{"compound": "anatase (TiO₂)", "system": "titanium-site cobalt (Co_Ti), net spin 4 μB at charge -1 and 3 μB at charge -2", "method": "DD-r²SCAN", "remark": "the host also self-traps holes; such barriers missed their lab check, and real ones can be far lower", "Marcus barrier for hole capture in charge state -2 [eV]": 0.80}
{"compound": "bixbyite In₂O₃", "space_group": "Ia3̄", "system": "zinc–hydrogen defect pair (Zn_In–Hᵢ), on the In site with 6 O neighbours at a mean 2.19 Å, net spin 1 μB at charge +1 and 0 μB at charge 0, in a metastable form at charge 0", "method": "DD-r²SCAN", "remark": "the carrier changes its orbital on the way; the host also self-traps holes; such barriers missed their lab check, and real ones can be far lower", "Marcus barrier for hole capture in charge state 0 [eV]": 0.00}
{"compound": "4H-SiC", "space_group": "P6₃mc", "system": "phosphorus–vacancy defect pair (P_C–V_C), on the quasi-cubic site of C and the quasi-cubic site of C, net spin 0 μB at charge +3 and 1 μB at charge +2", "method": "DD-r²SCAN", "remark": "the pair isn't bound at some charges; such barriers missed their lab check, and real ones can be far lower", "Marcus-theory energy barrier to electron capture, initial charge +3 [eV]": 1.62, "hole capture barrier Eb (classical, CCD, initial charge state q = +2) [eV]": 0.08, "Marcus barrier for hole capture in charge state +2 [eV]": 0.07}
{"compound": "HfZrO4", "space_group": "Pc", "system": "W on Hf's site next to interstitial H, net spin 2 μB at charge +1 and 1 μB at charge 0, in a metastable form at charge +1", "method": "r2SCAN", "remark": "a lower electronic state was found; one vibration describes it poorly; from an extrapolated curve; such barriers missed their lab check, and real ones can be far lower", "Marcus-theory energy barrier to electron capture, initial charge +1 [eV]": 0.07}
{"compound": "ZB GaAs", "system": "boron–vacancy defect pair (B_Ga–V_As), net spin 0 μB at charge +1 and 1 μB at charge 0, in a metastable form at charge 0", "method": "HISS", "remark": "other motions may carry the capture; such barriers missed their lab check, and real ones can be far lower", "Marcus-theory energy barrier to electron capture, initial charge +1 [eV]": 0.19}
{"compound": "monoclinic ZrO₂", "system": "interstitial carbon atom (Cᵢ), net spin 1 μB at charge -1 and 0 μB at charge -2, in a metastable form at charge -2", "method": "DD-r²SCAN", "remark": "one charge is never the lowest (negative U); the host also self-traps holes; such barriers missed their lab check, and real ones can be far lower", "Marcus barrier for hole capture in charge state -2 [eV]": 1.76}
{"compound": "C", "space_group": "Fd-3m", "system": "Sn on C's site next to a vacancy of C, net spin 1 μB at charge +1 and 2 μB at charge 0", "method": "HSE06", "remark": "such barriers missed their lab check, and real ones can be far lower", "Marcus barrier for hole capture in charge state 0 [eV]": 1.92}
{"compound": "hafnon (HfSiO₄)", "system": "hafnium-site vanadium, net spin 2 μB at charge -1 and 3 μB at charge -2", "method": "HISS", "remark": "such barriers missed their lab check, and real ones can be far lower", "Marcus-theory energy barrier to electron capture, initial charge -1 [eV]": 0.30}